DFT-r2SCAN gives MnFe3Si4 [R3] a μ_Mn of 2.23 μ_B and a μ_Fe of 1.18 μ_B.
DFT-r2SCAN predicts that BaNiS3Y [Cmcm, #63] has a calculated VBM–CBM gap of 0.00 eV.
DFT-r2SCAN gives Hf3N8TiZr3 [R-3m, #166] a L* (CIELAB colour) of 62, a CIELAB a* (+ red, − green) of 52, a b* value of 13 and a metric chroma C*_ab of 53.
DFT-r2SCAN predicts that Ge3Rh4SnSr2 [P-4m2, #115] has an interband ε_2 at 3 eV of 8.8 and an interband ε_2 at 5 eV of 5.8.
DFT-r2SCAN gives In4LaPt4 [P63/mmc, #194] a density of electronic states at ε_F of 0.36 per eV per atom.
DFT-r2SCAN predicts that HfNi2P2Y [P63/mmc, #194] has an average Y Bader charge of 1.74 e, an average Hf Bader charge of 1.82 e, an average Ni Bader charge of -0.59 e and an average P Bader charge of -1.19 e.
r2SCAN+rVV10 predicts that Cl3FPo [C2/m, #12] has a hole effective mass along the b axis of 2.0 m₀ and an effective hole mass parallel to a of 5.0 m₀.
DFT-r2SCAN predicts that EuN2Si [I-42d, #122] has a Si–N nearest-neighbor distance of 1.75 Å and a Eu–N nearest-neighbor distance of 2.58 Å.
DFT-r2SCAN predicts that PdSn2Sr [R-3m, #166] has a V_zz at the Sr nucleus of 1.38 ×10²¹ V/m², a Sr-site field-gradient asymmetry parameter of 0.00, an absolute value of eQV_zz/h at the strontium nucleus of 10.2 MHz, a max. NQR freq. (Sr) of 1.70 MHz, a V_zz at the Pd nucleus of 3.08 ×10²¹ V/m² and a Pd-site field-gradient asymmetry parameter of 0.00.
r2SCAN+U shifted to the HSE06 gap gives O4VZn2 [Imma, #74] a RI (long-wavelength limit) of 2.17, an electronic dielectric constant of 4.73, an index of refraction at 589 nm of 2.26, a double refraction at long wavelengths of 0.247, a birefringence at 589 nm of 0.299 and a ν_d of 16.
DFT-r2SCAN gives La2Rh6P [Fm-3m] an average La Bader charge of 1.47 e, an average Rh Bader charge of -0.48 e and an average P Bader charge of -0.04 e.
DFT-r2SCAN predicts that AsNi9V2 [P4/mmm, #123] has an elastic stiffness constant C11 of 312 GPa, an elastic stiffness constant C12 of 179 GPa, an elastic stiffness constant C13 of 171 GPa, an elastic stiffness constant C33 of 295 GPa, an elastic stiffness constant C44 of 101 GPa and an elastic stiffness constant C66 of 119 GPa.